## Ti5NaSe8 [C2/m], neutral selenium interstitial (Se(i)), 28-atom supercell, elemental reference states
DFT (r2SCAN) results
defect formation enthalpy ΔH_f: 1.08 eV

## Zr6SiSb2 [P31m], neutral Sb-on-Zr antisite (11-fold site), 27-atom cell, from the pure elements
PET-OMAD-S (machine-learned potential) results
defect formation enthalpy ΔH_f: 1.31 eV